Crystal & Functional & Remark & Electron barrier height [eV] & Hole barrier height [eV] \\
\hline
PtS(101) (P4$_{2}$/mmc) with a PdTe$_{2}$(0001) (P$\bar{3}$m1) overlayer & r2SCAN+rVV10 with HSE06 band edges & this method failed a lab check: a barrier's change between two metals on one substrate & 0.827 & 0.739 \\